We ran r²SCAN+rVV10 on orthorhombic intermetallic HoSnBi [Cmcm] and found that its theoretical density is 9.96 g/cc, its decomposition energy (negative if stable) is 70 meV per atom and its Fermi-level density of states is 0.37 per eV per atom.

We ran r²SCAN+D4 on monoclinic silver mercury sulfide (Ag2HgS2) [C2/m] and found that its theoretical density is 6.91 g/cc and its decomposition energy (negative if stable) is 6 meV per atom. In experiments on Ag2HgS2 (imiterite, P21/c), the density is 7.846 g/cm³ (calculated from cell, X-ray).

We ran GGA-PBE on monoclinic manganese platinum boride (MnPt2B) [C2/m] and found that its theoretical density is 14.22 g/cc, its decomposition energy (negative if stable) is 134 meV per atom, its crystal binding energy relative to isolated atoms is 5.54 eV atom⁻¹ and its Fermi-level density of states is 0.37 per eV per atom.

We ran r²SCAN on Al2CrTe4 [I4/m] and found that its theoretical density is 4.57 g/cc, its decomposition energy (negative if stable) is 63 meV per atom and its crystal binding energy relative to isolated atoms is 3.28 eV atom⁻¹.